Calculated properties

the reaction CH3C(C)CH2* → CH3C(C)CH* + H* on Si-terminated TaSi2(10-12) by RPBE//rev-vdW-DF2 (remark: the surface itself rearranges) → transition-state energy relative to the adsorbed reactant 0.70 eV
amorphous oxide with a metal composition of In:Ga:Zn = 1:2:1, O atom (bonded to 1 In and 3 Ga at 1.85 to 2.61 Å), undefected host, quenched structure no. 1 by DFT (r2SCAN) (remark: such values missed their lab check; a learned potential made the glass) → oxygen-17 quadrupolar coupling C_Q 4.39 MHz, quadrupolar asymmetry parameter ηQ 0.20
GeH4 adsorbed at the bare (10-10) facet of AlN, not dissociated, surface concentration 1.08E14 cm-2 by rev-vdW-DF2//r²SCAN+rVV10 (remark: not checked against measurements; at best metastable, as a reacted form is lower in r2SCAN+rVV10) → adsorption energy (negative if bound) -0.51 eV
regular Hf-O bonding site near the all-amorphous interface of HfO2 on SiO2, 2.1 Å into the amorphous HfO2 from interface 1, total charge 0, reaction: among the atoms of Hf-O + NH3, a step that breaks Hf-O, Hf-O, Hf-O, Hf-O, Hf-O, Hf-O, Hf-O and N-H and forms Hf-O, Hf-N, Hf-O and O-H by DFT (r2SCAN) (remark: one path at one site in one model; a more direct path may be much lower; an end point may not be fully relaxed; more than one step, with one saddle converged; only H's modes are counted, with one too many at the saddle; not checked against measurements) → zero-point energy correction to the forward activation energy, with hydrogen -0.038 eV, ZPE correction to the forward barrier (D) -0.027 eV, zero-point contribution to the barrier of the back reaction with hydrogen 0.002 eV, zero-point correction to the reverse barrier with deuterium 0.001 eV, zero-point energy contribution to ΔE of reaction, with hydrogen -0.039 eV, zero-point vibrational energy (ZPVE) correction to the energy of reaction, deuterium case -0.028 eV
monoclinic HfO2 [P21/c], interstitial Ag, net spin 1 μB at charge +2 and 0 μB at charge +1 by DFT (r2SCAN) (remark: one vibration describes it poorly; the host also self-traps holes; from an extrapolated curve; such barriers missed their lab check, and real ones can be far lower) → hole capture barrier Eb (classical, CCD, initial charge state q = +1) 0.03 eV, nonradiative hole capture barrier in the Marcus approximation, charge state +1 before capture 0.03 eV
gas-phase dissociative ionization e⁻ + HfCl3(acac) → HfCl2(acac)⁺ + Cl + 2 e⁻, acac: acetylacetonato by PBE0-D3(BJ)//ωB97X-D3(BJ) (remark: not checked against measurements) → thermochemical threshold at 0 K 10.35 eV
the reaction SiCl2CH3* → CH3* + SiCl2* on Si-terminated NbSi2(10-12) by harmonic transition-state theory on rev-vdW-DF2 (remark: this method missed its lab check on barriers) → log10(k1/s⁻¹), forward step, T = 200 °C 2.3, log10(k1/s⁻¹), forward step, T = 300 °C 4.1, log10(k1/s⁻¹), forward step, T = 400 °C 5.3, base-10 logarithm of the per-site reverse rate constant in s⁻¹ at 300 °C and unit coverages 3.4
Rh(111) with adsorbed C2 by rev-vdW-DF2 → net Bader charge of the adsorbate -0.68 e, work function shift on adsorption at 1 adsorbate per 1.01 nm² 0.12 eV, harmonic ν_max of the adsorbate 1205 cm^-1